ZrTiSi4 (space group F222) by vdW-DF2 => volume 16.7 Å³ per atom
CoAuSn8 (space group C222) by GGA-PBE => volume 24.5 Å³ per atom